According to r2SCAN meta-GGA, Al replacing Mg (Al_Mg) (site 1 of 3) in SrMg₆Ga₂ (P4/mmm, #123) (sublattice concentration 1/24) has a density of states N(E) averaged over approximately E_F ± 0.4 eV of 0.361 states/eV per atom.
At the r2SCAN meta-GGA level, MnPt₄Ni₄ (I4/mmm, #139) shows a V/N of 13.2 Å³ per atom.
According to DFT (PBEsol), Ba₂Bi₂LiAgS₂Se₄ (Amm2, #38) has an effective mass of electrons of 0.31 mₑ.
At the r2SCAN+SOC level, Y5AgZn2 (Fmmm) shows a density of states N(E) averaged over approximately E_F ± 0.4 eV of 1.039 states/eV per atom.
At the PET-OMat-S (machine-learned potential) level, PdNb₂Te₄Se₂ (Cm, #8) (remark: doubtful: it includes the strain energy of another functional's geometry) shows an E_form of -0.51 eV/atom.
At the DFT (PBEsol) level, NiF₃ (R3̄, #148) shows an a-axis lattice constant of 4.792 Å, a c-axis length of 12.89 Å, a volumetric mass density of 4.498 g/cm^3, a mean nearest-neighbour (NN) spacing of 1.838 Å and a shortest interatomic distance of 1.829 Å.
At the r2SCAN meta-GGA level, P replacing S (P_S) (3-fold site) in CoS₂Cl₂ (C2/m, #12) (sublattice concentration 1/12) shows an a-axis lattice constant of 5.860 Å, a unit-cell parameter b of 10.19 Å, a c-axis length of 7.444 Å, a mean dopant–neighbour distance over the 3 closest atoms of 2.136 Å and an atomic volume change ΔΩ/Ω_0 of 0.455 %.
According to HSE06 hybrid DFT, Ba₃Ga₅ (P6₃/mmc, #194) has a density of states N(E) averaged over approximately E_F ± 0.4 eV of 0.342 states/eV per atom.
According to r2SCAN meta-GGA, the La₃Zn₂(101) surface (I4/mmm, #139) (11.0 Å thick film) has a γ_surf of 0.98 J m⁻².
At the r2SCAN+SOC level, a neutral Ti vacancy defect (v_Ti) in TiTaCu (P4/nmm, #129) (24 atoms per supercell, pure elements as reference) (remark: doubtful: it includes the strain energy of another functional's geometry) shows an energy of formation of 3.14 eV.
At the r2SCAN meta-GGA level, a neutral Mg vacancy in MgLaGa2Al (I-4m2) (25-atom cell, from the pure elements) shows an energy of formation of 0.98 eV.
At the r2SCAN+rVV10 level, Li₄PtO₄ (I4/m, #87) shows an E_form of -1.56 eV/atom.
At the HSE06 hybrid DFT level, a neutral Ta antisite on the Ti site (Ta_Ti) in TiTaSb (I4/mmm, #139) (supercell size: 30 atoms) shows a density of states N(E) averaged over approximately E_F ± 0.4 eV of 0.443 states/eV per atom.
At the DD-r2SCANH level, Mg replacing Ba (Mg_Ba) in Ba₂LaTaO₆ (R3̄, #148) (sublattice concentration 1/6) shows a calculated widest gap in the density of states around E_F of 6.014 eV and a calculated HOMO-LUMO energy gap ΔE_HL of 6.014 eV.
According to DFT-LDA, a neutral As antisite on the In site (As_In) in In₃Ga₄As₇ (R3, #146) (28 atoms per supercell, pure elements as reference) (remark: doubtful: it includes the strain energy of another functional's geometry) has an energy of formation of 1.73 eV.
According to HSEsol, the NiWO₄(001) surface (P2₁/c, #14) (10.0 Å thick film) has a total magnetic moment per atom of 0.33 Bohr magnetons per atom.